First-principles data

formula & symmetry & case & experimental value & functional & remark & result \\
\hline
tetragonal PbTa2O6 & P4/mmm & +2.25% [001] uniaxial strain & - & GGA-PBEsol & - & mean electronic dielectric constant ε∞ 6.110; long-wavelength index of refraction (isotropic average) 2.472; signed birefringence (nε − nω) -0.095 \\
monoclinic KBaGaO3 & C2/m & - & - & HLE16 & - & mean electronic dielectric constant ε∞ 2.662; long-wavelength index of refraction (isotropic average) 1.631 \\
tetragonal TiGe3O8 & P-4m2 & - & - & GGA-PBEsol & - & mean electronic dielectric constant ε∞ 2.538; long-wavelength index of refraction (isotropic average) 1.593; signed birefringence (nε − nω) 0.002 \\
Ba3SrI4Br4 & Pm & - & - & GGA-PBEsol & - & mean electronic dielectric constant ε∞ 4.346; long-wavelength index of refraction (isotropic average) 2.085 \\
rhombohedral Lu3InC6N12 & R3 & - & - & GGA-PBEsol & - & mean electronic dielectric constant ε∞ 4.000; long-wavelength index of refraction (isotropic average) 2.000; signed birefringence (nε − nω) 0.607 \\
tetragonal MgAs2 & I4122 & - & - & GGA-PBEsol & doubtful & mean electronic dielectric constant ε∞ 11.80; long-wavelength index of refraction (isotropic average) 3.434 \\
monoclinic ZnCdP4 & Pc & - & - & r²SCAN & - & mean electronic dielectric constant ε∞ 8.944; long-wavelength index of refraction (isotropic average) 2.991 \\
monoclinic SrCa3Cd2O6 & C2 & - & - & GGA-PBEsol & - & mean electronic dielectric constant ε∞ 4.568; long-wavelength index of refraction (isotropic average) 2.137 \\
rhombohedral ZrNb3O6 & R-3 & - & - & r²SCAN & - & mean electronic dielectric constant ε∞ 6.374; long-wavelength index of refraction (isotropic average) 2.525 \\
monoclinic HgGa2S2Se2 & C2 & under 3 GPa & - & GGA-PBEsol & doubtful & mean electronic dielectric constant ε∞ 8.260; long-wavelength index of refraction (isotropic average) 2.874 \\
LiNa2BiCl6 & R3 & - & - & HLE16 & - & mean electronic dielectric constant ε∞ 2.673; long-wavelength index of refraction (isotropic average) 1.635; signed birefringence (nε − nω) -0.001 \\
Rb2NaTcO4 & I-4 & - & - & r²SCAN & doubtful & mean electronic dielectric constant ε∞ 3.313; long-wavelength index of refraction (isotropic average) 1.820 \\
tetragonal AgAsN2 & I-42d & - & - & DFT-LDA & doubtful & mean electronic dielectric constant ε∞ 7.687; long-wavelength index of refraction (isotropic average) 2.772 \\
K2NaSb & F-43m & - & - & GGA-PBEsol & doubtful & mean electronic dielectric constant ε∞ 8.077; long-wavelength index of refraction (isotropic average) 2.842 \\
monoclinic YBiO4 & C2/c & - & - & GGA-PBEsol & doubtful & mean electronic dielectric constant ε∞ 6.345; Tr(κL)/3 at 300 K 4.167 W/mK; average lattice thermal conductivity of the isotopically pure crystal at 300 K 4.168 W/mK; long-wavelength index of refraction (isotropic average) 2.519 \\
TiO2 & Pa-3 & on the lattice of GeO2 & unstrained TiO2 (phase not stated): refractive index = 2.586; unstrained TiO2 (rutile, P42/mnm): electronic permittivity = 7.37 (weighted mean over directions), size of the birefringence = 0.287 (visible) & r²SCAN+D3(BJ)-ATM & - & mean electronic dielectric constant ε∞ 8.284; long-wavelength index of refraction (isotropic average) 2.878; signed birefringence (nε − nω) 0.000 \\
baddeleyite-type NbNO & - & - & - & EV93 & - & mean electronic dielectric constant ε∞ 10.13; long-wavelength index of refraction (isotropic average) 3.183 \\
rhombohedral Cs3KH4S4 & R3m & - & - & r²SCAN & - & mean electronic dielectric constant ε∞ 2.684; long-wavelength index of refraction (isotropic average) 1.638; signed birefringence (nε − nω) -0.077 \\
lithium niobate-type ZnGeO3 & - & [1-100], [11-20] shear strain component = +3.6% & - & r²SCAN+D3(BJ) & - & mean electronic dielectric constant ε∞ 4.297; long-wavelength index of refraction (isotropic average) 2.073 \\
triclinic BeInAlTeSe3 & P1 & under 1.5 GPa & - & GGA-PBEsol & doubtful & mean electronic dielectric constant ε∞ 7.897; long-wavelength index of refraction (isotropic average) 2.810 \\
cubic NaRbTe & F-43m & - & - & GGA-PBEsol & - & mean electronic dielectric constant ε∞ 3.992; long-wavelength index of refraction (isotropic average) 1.998; signed birefringence (nε − nω) 0.000 \\
orthorhombic K2TaNbO6 & Imm2 & - & KTa0.5Nb0.5O3 (alloy): refractive index = 2.275 (film, at 488 nm) & r²SCAN+D3(BJ) & - & mean electronic dielectric constant ε∞ 5.003; long-wavelength index of refraction (isotropic average) 2.237 \\
monoclinic AgPCO & P21/m & - & - & DFT-LDA & doubtful & mean electronic dielectric constant ε∞ 5.957; long-wavelength index of refraction (isotropic average) 2.441 \\
tetragonal Al2Se5 & I4/m & +1% [100] uniaxial strain & - & r²SCAN+D4 & - & mean electronic dielectric constant ε∞ 8.069; long-wavelength index of refraction (isotropic average) 2.841 \\
triclinic CaZrSiGeO7 & P1 & - & - & r²SCAN+D3(BJ)-ATM & - & mean electronic dielectric constant ε∞ 3.287; long-wavelength index of refraction (isotropic average) 1.813 \\
rhombohedral PdPbBr6 & R-3m & - & - & r²SCAN & doubtful & mean electronic dielectric constant ε∞ 8.690; long-wavelength index of refraction (isotropic average) 2.948 \\
SrCaCl4 & P4/mmm & 1 + 1 superlattice & - & DFT-LDA & - & mean electronic dielectric constant ε∞ 3.169; long-wavelength index of refraction (isotropic average) 1.780; signed birefringence (nε − nω) 0.002 \\
CsRbAu2O4 & Amm2 & - & - & GGA-PBEsol & - & mean electronic dielectric constant ε∞ 3.497; long-wavelength index of refraction (isotropic average) 1.870 \\
trigonal Cs2CaO2 & P-3m1 & - & - & HLE16 & - & mean electronic dielectric constant ε∞ 3.491; long-wavelength index of refraction (isotropic average) 1.868 \\
monoclinic AgCNS & - & - & - & GGA-PBEsol & - & mean electronic dielectric constant ε∞ 5.065; long-wavelength index of refraction (isotropic average) 2.251 \\
hexagonal Zn4InGaO7 & P63/mmc & +3% strain along [1-100], no Poisson relaxation & - & GGA-PBEsol & doubtful & mean electronic dielectric constant ε∞ 4.917; long-wavelength index of refraction (isotropic average) 2.217 \\
monoclinic Ba2CaPb3S6 & C2/m & - & - & r²SCAN & - & mean electronic dielectric constant ε∞ 6.680; long-wavelength index of refraction (isotropic average) 2.585 \\